PBEsol on r2SCAN geometries gives an O vacancy (1.8 Å into the amorphous HfO2 from the electrode's outer plane; nearest its centre are Al at 1.7 Å, Hf at 2.1 Å and Hf at 2.2 Å) in a stack of amorphous HfO2 sandwiched between Ti3AlC(001) electrodes (remark: atoms' shifts narrowly missed their lab check; one small model of the interface; the stack's own moments are left out) an initial-state Al 2p binding-energy shift caused by the defect (one atom 1.7 Å from the defect's centre) of -0.14 eV, an initial-state Hf 4f binding-energy shift caused by the defect (one atom 2.1 Å from the defect's centre) of 0.02 eV, an initial-state Hf 4f binding-energy shift caused by the defect (one atom 2.2 Å from the defect's centre) of 0.09 eV, an initial-state O 1s binding-energy shift caused by the defect (one atom 2.4 Å from the defect's centre) of 0.12 eV, an initial-state O 1s binding-energy shift caused by the defect (one atom 2.6 Å from the defect's centre) of 0.09 eV and an initial-state O 1s binding-energy shift caused by the defect (one atom 2.8 Å from the defect's centre) of 0.06 eV. PBEsol on r2SCAN geometries gives interstitial O (2.1 Å into the amorphous Al2O3 from the electrode's outer plane; nearest its centre are O at 0.0 Å, Al at 1.9 Å and Ti at 1.9 Å) in a stack of amorphous Al2O3 film with TiN(001) top and bottom electrodes and 5.2 × 10¹⁴ cm⁻² of extra oxygen (remark: atoms' shifts narrowly missed their lab check; one small model of the interface; the stack has a lower, rebuilt form; includes a wider rearrangement of the stack; atoms move off their sites) an initial-state Al 2p binding-energy shift caused by the defect (one atom 3.2 Å from the defect's centre) of 0.16 eV, an initial-state N 1s binding-energy shift caused by the defect (one atom 3.2 Å from the defect's centre) of -0.09 eV and an initial-state O 1s binding-energy shift caused by the defect (one atom 3.3 Å from the defect's centre) of 0.15 eV.